Calculated properties

Task: estimate the DD-PBE0 on HSE06 geometries result for N on As's site next to a vacancy of As in zinc-blende GaAs in F-43m (charge 0, spin 1/2, about C1 symmetry, nucleus: As with 4 Ga at 2.44 to 2.56 Å, 2.56 Å from the atom with the most spin) (remark: this charge is never the stable one; the isotropic part lacks core polarization).
Answer: ⁷⁵As isotropic hfcc 164 MHz and b(⁷⁵As) (anisotropic hf term, A∥ = a + 2b) 22.5 MHz